gaseous CoH(iPr-amd)⁺, quintet, cation of: (N,N'-diisopropylacetamidinato)hydridocobalt / ωB97X-D3(BJ) (remark: a ground state's spin is unsure) / Hirshfeld partial charge on cobalt: 0.44 e / Hirshfeld charge q of the H atom bonded only to the central Co: -0.12 e / Hirshfeld charge of the N,N'-diisopropylacetamidinate ligand: 0.69 e / Hirshfeld spin population on the Co atom: 2.83 / unpaired spin population on the terminal H of the central Co from Hirshfeld analysis: 0.09 / Hirshfeld spin population on the N,N'-diisopropylacetamidinato ligand: 1.09